Q: What does r2SCAN shifted to the HSE06 gap give for B2 Hf1 K2 O6 (space group R-3m)?
A: The refractive index at 589 nm (across c) is 1.74 and the refractive index at 589 nm (along c) is 1.67.

Task: estimate the r2SCAN+rVV10 result for TmOI (space group P4/nmm).
Answer: distance to the next valence band 0.00 eV

Q: What does r²SCAN give for Cu1 S2 Sc1 (space group P3m1)?
A: The mean Bader basin volume (Cu) is 13.2 Å³, the mean Bader basin volume (Sc) is 10.1 Å³ and the mean Bader basin volume (S) is 24.6 Å³.

Q: What does r²SCAN give for CuNiTe4 (space group C2/m)?
A: The energy of formation is -0.10 eV per atom.

Task: estimate the r2SCAN+U shifted to the HSE06 gap result for Ac2 Cr1 O6 Zn1 (space group P4/mmm).
Answer: refractive index at long wavelengths 2.24, electronic permittivity 5.01, refractive index at 589 nm 2.34, birefringence at long wavelengths 0.166, birefringence at 589 nm 0.240 and onset of direct absorption at 1 per μm 2.59 eV

Task: estimate the r2SCAN+U result for O7 Ti2 V2 (space group P1).
Answer: bulk over shear modulus 2.27, longitudinal sound speed 7.13 km/s, transverse sound speed 3.76 km/s, mean sound speed 4.20 km/s, Debye temperature 544 K and minimum lattice thermal conductivity 1.5 W/(m K)

Q: What does r2SCAN+U give for Co1 Cu1 F4 (space group I4/mcm)?
A: The net moment is 0.33 μB per atom.

Q: What does r2SCAN+rVV10 give for C14H16FeN2O6 (space group P2_1/c)?
A: The hole mass (along a) is 3.3 m_e, the hole mass (normal to the ab plane) is 31 m_e and the hole mass (along b) is 38 m_e.

Task: estimate the r²SCAN result for LuCrO2 (space group P2/c).
Answer: mean field temperature 792 K, Curie Weiss temperature -907 K, magnon bandwidth 108 meV, fastest magnon speed 36 km/s and slowest magnon speed 5.4 km/s

Q: What does r²SCAN give for Bi1 La5 Ru2 (space group I4/mcm)?
A: The field gradient Vzz (Ru) is -7.32 ×10²¹ V/m², the field gradient's asymmetry (Ru) is 0.50, the quadrupole coupling size (Ru) is 81.4 MHz, the highest NQR line (Ru) is 23.4 MHz, the field gradient Vzz (Bi) is -10.4 ×10²¹ V/m² and the field gradient's asymmetry (Bi) is 0.00.

Task: estimate the r²SCAN result for BaCoZn2Ga (space group P4/mmm).
Answer: log moment slope with log volume 3.48 and hydrostatic bulk modulus 62.9 GPa

Task: estimate the r²SCAN result for Ba1 Sr12 (space group I4/m).
Answer: log moment slope with log volume -0.03 and hydrostatic bulk modulus 11.7 GPa

Task: estimate the r2SCAN+rVV10 result for Mn2 Se6 Tl3 Zr1 (space group C2/m).
Answer: sizes of spin moments (with spin-orbit coupling, Mn) 4.26 μB and net spin moment (with spin-orbit coupling) 9.14 μB per formula unit

Task: estimate the r²SCAN result for In15 Sc4 Y1 (space group P4/mmm).
Answer: interband ε2 (3 eV) 13 and interband ε2 (5 eV) 7.1

Task: estimate the r²SCAN result for Bi1 N2 Sn1 Ti4 (space group P-6m2).
Answer: reflectance (450 nm) 51 %, reflectance (550 nm) 51 %, reflectance (633 nm) 56 % and reflectance (650 nm) 56 %

Task: estimate the r²SCAN result for Al1 Hf1 Pt3 (space group C2/m).
Answer: reflectance (450 nm) 43 %, reflectance (550 nm) 50 %, reflectance (633 nm) 52 % and reflectance (650 nm) 53 %

Q: What does r²SCAN give for Pd1 Yb3 (space group Pnma)?
A: The energy of formation is -0.52 eV per atom.

Q: What does r²SCAN give for Ag1 Dy1 Se2 (space group I4_1md)?
A: The electron density of states mass is 0.23 m_e, the effective density of conduction states at 300 K is 2.8e+18 per cm³, the distance to the next conduction band is 0.25 eV, the hole mass is 0.49 m_e, the hole density of states mass is 1.6 m_e and the effective density of valence states at 300 K is 5.3e+19 per cm³.

Q: What does r²SCAN give for the 119Sn Mössbauer parameters of In3 Pt4 Sn1 Y2 (space group P-4m2)?
A: The isomer shift against CaSnO3 or SnO2 (Sn) is 1.57 mm/s, the quadrupole splitting (Sn) is 0.47 mm/s, the field gradient Vzz (Sn) is -5.66 ×10²¹ V/m² and the field gradient's asymmetry (Sn) is 0.00.

Task: estimate the GW (G0W0@r2SCAN) result for Ho1 P5 (space group P2_1/m) (remark: 4f levels left out).
Answer: calculated band gap 0.73 eV

Q: What does r2SCAN+rVV10 give for Ca1 Eu1 K2 Sb2 (space group P-4m2)?
A: The nearest neighbours (Ca–Sb) is 3.19 Å, the nearest neighbours (Eu–Sb) is 3.19 Å and the nearest neighbours (K–Sb) is 3.50 Å.

Q: What does HSE06 give for Ag1 Cl6 Fe2 (space group C2)?
A: The calculated least direct gap is 1.99 eV.

Q: What does r²SCAN give for Cr3Sn2Se8 (space group C2/m) (remark: metallic, and in good metals electrons carry most of the heat)?
A: The bulk over shear modulus is 1.44, the longitudinal sound speed is 3.84 km/s, the transverse sound speed is 2.31 km/s, the mean sound speed is 2.55 km/s, the Debye temperature is 265 K and the minimum lattice thermal conductivity is 0.57 W/(m K).

Q: What does r²SCAN give for Al3 Ca1 La1 O7 (space group P2_1)?
A: The mean electron mass is 0.56 electron masses.